1. amorphous SiO2 bearing 4.1 fluorine atoms per square nanometer, C atom (in C2H6Al; bonded to 3 H and Al; one of 2 alike) of reacted AlMe3 (split into C2H6Al (on F and O) and CH3 (on Si)), surface coverage 0.69 nm⁻²: PBEsol ΔSCF on r2SCAN+rVV10 geometries (remark: not checked against measurements; one small patch, and a learned potential made the glass; the surface is metastable, as it has a lower form; other products may be lower) core-level C 1s binding-energy shift (relative to C bonded to 3 H and Al in gaseous AlMe3) 0.07 eV
2. adsorbate-free Si(100) with buckled Si-Si dimers in a p(2×2) arrangement, C atom (bonded to O and 2 C, and to Si of the surface) of intact adsorbed hexafluoroacetylacetone (enol), surface coverage 0.85 nm⁻²: HSE06 ΔSCF on r2SCAN+rVV10 geometries (remark: not checked against measurements) core-level C 1s binding-energy shift (relative to C bonded to O and 2 C in gaseous Hhfac, 1.31, 1.36 and 1.52 Å from its heavy neighbours) -2.91 eV
3. β-Si3N4 (0001) with surface densities of 6.0 nm⁻² for NH2 and 6.0 nm⁻² for NH, C atom (in C6H19HfN4; bonded to 2 H, N and C; one of 2 alike) of the adsorbed product of the step N-Hf(NEtMe)3* + N2H4 → N-Hf(NEtMe)2(NHNH2)* + HNEtMe (earlier: Hf(NEtMe)4 binds at N-H and loses NEtMe as HNEtMe), surface coverage 0.67 nm⁻²: HSE06 ΔSCF on r2SCAN+rVV10 geometries (remark: not checked against measurements; the product may have lower forms) core-level C 1s binding-energy shift (relative to C bonded to 2 H, N and C in gaseous Hf(NEtMe)4) -1.49 eV
4. monoclinic O2Zr in P21/c, C-N pair (C_O–N_O), charge +1, on the O site with 3 Zr at 2.05 to 2.16 Å, atom: C with 1 N at 1.28 Å and 4 Zr at 2.34 to 2.84 Å, part of the defect: r2SCAN ΔSCF (remark: such values missed their lab check; less sure, as charge may have moved towards the hole) core-level C 1s binding-energy shift (relative to interstitial C at charge +4) -7.77 eV, final-state (screening) part of the C 1s shift (relative to interstitial C at charge +4) -1.40 eV